We ran r2SCAN+rVV10 with HSE06 band edges on a N-for-Te substitution (N_Te) in BiInTeS2 (#11) (in the growth that favours it most) and found that its formation energy with the Fermi level at midgap is 3.07 eV.